compound  symmetry  method  remark  energy of mixing from Ca2SnBi and Ba2SnBi in the P4/mmm structure [meV/atom]
orthorhombic BaCaSnBi  Pmmm  PBEsol+D3  doubtful: it includes the strain energy of another functional's geometry  50.42